Calculated properties

With PBEsol, we obtain for Al2ZnNi5 (space group Cmmm) a calculated band gap of 0.00 eV.

Calculations on AgAuO2 (space group Cmcm) with HSE06 yield a calculated band gap of 1.63 eV.

With MGGAC, we obtain for Mo4Hf (space group R-3m) a calculated band gap of 0.00 eV.

Calculations on WZ AlAs (at 4 GPa) with LDA yield a calculated band gap of 1.61 eV. Experimentally, AlAs (zincblende, F-43m) at ambient pressure has a band gap of 2.15 eV (298 K).